Computed values

## splitting of chemisorbed SiBr₃Cl into adsorbed SiBr₃ and a chlorine adatom on Si-terminated TaSi₂(10-12)
RPBE//rev-vdW-DF2 results
remark: not checked against measurements
energy of reaction with all species adsorbed separately: -0.69 eV

## Si(100)-(2×1), with one H on each dimer atom, reaction H2 → H* + H* (opening one of the surface's Si-Si bonds), 1.18 nm² cell
ωB97M-V//r²SCAN+rVV10 results
remark: not checked against measurements
reaction energy to the adsorbed products, relative to the separated reactants: -0.33 eV

## pristine Cu(111), reaction C4H10O3P* + H2 → BuPO3H2 + H* at a full inhibitor layer of butylphosphonic acid (bound by BuPO3H2 → PC4H10O3* + ½ H2; 5.4 per nm²), 1.48 nm² supercell
RPBE//r²SCAN+rVV10 results
remark: r2SCAN+rVV10 missed its lab check on layers' densities and losses
reaction energy to the adsorbed products, relative to the separated reactants: -0.18 eV
reaction energy between isolated reactants and isolated products: -1.71 eV
byproduct desorption energy, E_des: -1.53 eV

## the reaction CH3OH* → CH2OH* + H* on Rh(211)
r²SCAN+rVV10//rev-vdW-DF2 results
remark: not checked against measurements; the slab's lower magnetic state isn't used
energy of reaction with all species adsorbed separately: -0.45 eV

## the reaction Ti(N(CH3)2)CpN* → TiCpN* + N(CH3)2* on N/Ti-terminated TiN(100)
rev-vdW-DF2 results
remark: this method puts whole depositions too far uphill
energy of reaction with all species adsorbed separately: 1.38 eV

## the reaction RuO(dmpd)* → Ru(dmpd)* + O* on Ru(10-15), dmpd: 2,4-dimethylpentadienyl
RPBE//rev-vdW-DF2 results
remark: this method puts whole depositions too far uphill
energy of reaction with all species adsorbed separately: -0.67 eV

## CH₂C* → CH₂* + C* on Ni/Si-terminated NiSi(111)
rev-vdW-DF2 results
remark: not checked against measurements; the surface itself rearranges
energy of reaction with all species adsorbed separately: 0.39 eV

## the reaction SiH2N(C(CH3)(NCH(CH3)2))(CH(CH3)2)* → SiHN(C(CH3)(NCH(CH3)2))(CH(CH3)2)* + H* on Si-terminated CoSi2(111)
rev-vdW-DF2 results
remark: not checked against measurements
energy of reaction with all species adsorbed separately: -0.07 eV